Computed values

HISS gives a Si vacancy near the interface of SiO$_{2}$ on the (1$\bar{1}$00) face of 4H-SiC (d = 0.2 Å into 4H-SiC (interface 2), bonds to 3 C + 1 O) (remark: one site in one model; the same calculation in HSE06 missed its lab check) an E(-2/-3) − E$_{V}$ in terms of the 4H-SiC valence band edge of 3.61 eV.